[HSE06 + Boltzmann transport with a constant mean free path] tetragonal ZrCd (space group P4/nmm, No. 129), r2SCAN structure (remark: the same calculation in r2SCAN missed its lab check; a component's sign depends on the scattering that is assumed): ordinary weak-field Hall coefficient at 295 K (negative if electron-like) (field along a) = 4.48 ×10⁻¹⁰ m³/C, ordinary weak-field Hall coefficient at 295 K (negative if electron-like) (field along c) = -1.03 ×10⁻¹⁰ m³/C, ordinary weak-field Hall coefficient at 295 K (negative if electron-like) (averaged over directions) = 2.64 ×10⁻¹⁰ m³/C
[B2GP-PLYP-D3(BJ)//ωB97X-D3(BJ)] the gas-phase dissociative ionization e⁻ + TiH2Cl2 → TiHCl2 + H⁺ + 2 e⁻ (remark: not checked against measurements): thermochemical threshold energy at 0 K = 15.78 eV
[ωB97M-V/SMD//B3LYP-D4] aqueous cleavage of the Si-Cl bond of Si(OSiH3)2(OH)-Cl (a cluster model of SiO2 with leftover Cl) by acid hydrolysis with H3O⁺, 3 further explicit waters, etchant at 1 mol/L, associative path (remark: this method missed its lab check; the change with temperature is unreliable; probably too high, as the hydronium must stay beside the bond): Gibbs energy barrier at 80 °C (largest rise from the reactants or any minimum reached first) = 82.1 kJ/mol, log10 of the Eyring rate per bond in s⁻¹ (80 °C, 1 mol/L of etchant) = 0.7, Gibbs energy barrier at 160 °C (largest rise from the reactants or any minimum reached first) = 100.1 kJ/mol, log10 of the Eyring rate per bond in s⁻¹ (160 °C, 1 mol/L of etchant) = 0.9
[r2SCAN-D4//PBE0-D3(BJ)] the gas-phase reaction HfCl3(OPh) → HfCl3 + OPh (remark: not checked against measurements): bond dissociation enthalpy at 298 K = 421.6 kJ/mol
[CCSD(T)//PBE0-D3(BJ)] gas-phase reaction Ru(CH3)Cp(CO)2 → Ru(CH3)Cp(CO) + CO (remark: the same calculation in ωB97M-V missed its lab check): reaction enthalpy at 298 K = 206.0 kJ/mol
[r2SCAN on r2SCAN+rVV10 geometries] pristine p(2×2)-reconstructed Si(100) with buckled dimers, C atom (bonded to H, 2 C and Ru; one of 9 alike) of intact adsorbed RuCp2, coverage 0.85 per nm² (remark: partly dissociated, with a bond stretched by over 18%): Bader charge of C (ground state) = -0.12 e, Bader charge of C (with the core hole, counting its charge) = -1.23 e, adsorbate's gain of Bader electrons with the core hole (which overstates the charge transfer) = 0.27, range of the initial-state C 1s shifts over the like atoms (highest less lowest) = 0.59 eV
[scalar-relativistic Hartree-Fock] an isolated pair of neutral Ag atoms, lowest electronic state found, classical scattering by the repulsive part of the potential, by centre-of-mass energy (remark: not checked against measurements): momentum-transfer cross section (at 100 eV) = 5.36 Å², momentum-transfer cross section (at 300 eV) = 3.39 Å², momentum-transfer cross section (at 1000 eV) = 1.89 Å², momentum-transfer cross section (at 3000 eV) = 1.04 Å²
[RPBE + Boltzmann transport with electron-phonon scattering] cubic Li2MgPb (space group Fm-3m, No. 225) (remark: the same calculation in r2SCAN missed its lab check): phonon-limited resistivity at 295 K = 20.9 μΩ cm, electron mean free path at 295 K, as ρλ over the phonon-limited resistivity = 8.29 nm
[HSE06-D3(BJ)//r2SCAN+rVV10] amorphous HfO2 with 6.7 OH per nm², reaction HfI4 → HfI4* (between the inhibitors) at a full inhibitor layer of (dimethylamino)trimethylsilane (bound by SiMe3(NMe2) + H* → SiC3H9* + C2H7N; 2.5 per nm²), less one molecule per cell,, 1.19 nm² cell (remark: not checked against measurements; one patch of a glass that a learned potential made): reaction energy (from the separated reactants to the adsorbed products) = -2.76 eV
[scalar-relativistic LDA] single gas-phase pair of neutral Ga and Se atoms, lowest electronic state found, relative to the separate atoms (remark: not checked against measurements): interaction energy (2 Å apart) = -3.933 eV
[rev-vdW-DF2] Al(hfac)I2 adsorbed on Al-terminated θ-CuAl2(001), hfac: hexafluoroacetylacetonate (remark: an adsorbate has partly split; some starts fell apart, so it may be short-lived): longest O-C bond length within the adsorbate = 1.46 Å, longest C-C bond length within the adsorbate = 1.52 Å, longest C-F bond length within the adsorbate = 1.37 Å
[DD-PBE0 on HSE06 geometries] InGaZnO4 (space group P2/m), interstitial O, Ga and Zn ordered in rows, charge +1, spin 1/2, about Cs symmetry, nucleus: In with 6 O at 2.09 to 2.27 Å, 2.99 Å from the atom with the most spin, mean of 2 alike (remark: the state is in doubt; the isotropic part lacks core polarization): isotropic ¹¹⁵In hyperfine coupling a = -63.0 MHz, axial ¹¹⁵In hyperfine coupling b (A∥ = a + 2b) = 6.37 MHz
[PBE0-D3(BJ)//ωB97X-D3(BJ)] dissociative electron attachment to gas-phase C2H5F forming CH3⁻ and CH2F, parent molecule: fluoroethane (remark: not checked against measurements): thermochemical threshold energy at 0 K = 3.90 eV
[r2SCAN] coincidence interface of Si-terminated CoSi2(111) with β-Si3N4(0001), matched at 4:1 surface cells, rotated by 0°, Si3N4 strained by -1.2% and -1.2% (remark: this method missed its lab check; an idealized interface): work of adhesion = 3.08 J/m²
[ωB97X-D3(BJ)] In(CH3)3 + SiH4 → In(SiH3)(CH3)2 + CH4 silylation transition state in the gas phase, singlet path: magnitude of the imaginary frequency = 1502 cm-1, In-H distance (additional bond between the two reactants) = 1.87 Å, In-H Mayer bond order (additional bond between the two reactants) = 0.19, total Hirshfeld charge on the first reactant's atoms = 0.08 e
[transition-state theory on r2SCAN+rVV10] clean (001) surface of silicon with 2×1 periodicity, reaction SiH4(g) → SiH3* + H* (dissociative adsorption; SiH3 goes to the Ge atom and H to the Si atom) at neighbouring atoms of two dimers in one row (bare Si and bare Ge), 2.36 nm² cell (remark: this method missed its lab check on barriers; a state with two lone dangling bonds may have a lower, spin-polarized form): log10 of the rate of crossing the barrier in s⁻¹ (from the gas at 1 Torr, per free site, 400 °C) = 1.9, log10 of the rate of crossing the barrier in s⁻¹ (from the gas at 1 Torr, per free site, 600 °C) = 2.2, log10 of the rate of crossing the barrier in s⁻¹ (from the gas at 1 Torr, per free site, 800 °C) = 2.4, log10 of the rate of crossing the barrier in s⁻¹ (from the gas at 1 Torr, per free site, 1000 °C) = 2.6, log10 of the rate constant of crossing the barrier in s⁻¹ (from the adsorbed state, 400 °C) = 8.8, log10 of the rate constant of crossing the barrier in s⁻¹ (from the adsorbed state, 600 °C) = 9.6